DFT results

1. Nb4Mn3Fe (Pmmm), neutral Mn vacancy (site 1 of 2), 32-atom cell: r2SCAN DOS within ~0.4 eV of EF 0.583 states/eV per atom, DOS spin polarization near EF 22.08 %, total spin magnetic moment of the cell 4.123 μ_B, largest on-site spin moment 1.867 μ_B
2. HfPtZn (P21/m): r2SCAN unit-cell edge length a 4.331 Å, cell parameter along the b axis 5.233 Å, unit-cell parameter c 4.987 Å, ρ 14.32 g/cc, nearest-neighbor distance averaged over all atoms 2.690 Å, mean interatomic distance between zinc and its 12 nearest neighbouring atoms 2.876 Å
3. ordered Hf2BiSb0.5P0.5 (P-3m1): MACE-MPA-0 (machine-learned potential) ΔEf -0.52 eV/atom
4. Sc4CP2 (Pbam), (010) surface, 5.2 Å film: MACE-MPA-0 (machine-learned potential) γ_surf 1.49 J m⁻²
5. Ta4AlC3 (P63/mmc), gold atom occupying an aluminum lattice site (Au_Al), x_Au = 16.7%: TM DOS within ~0.4 eV of EF 0.258 states/eV per atom
6. RaFAt (P4/nmm), (101) surface, 8.3 Å thick film: r2SCAN theoretical band gap 3.15 eV
7. Hf3GaN (Cmcm), (110) surface, 12.7 Å thick film: HISS theoretical band gap 0.00 eV
8. TaAl (I41/amd), (001) surface, 10.7 Å thick film: r2SCAN theoretical band gap 0.00 eV [lab value: bulk TaAl (phase not stated): band gap = 0 eV (metallic, no gap)]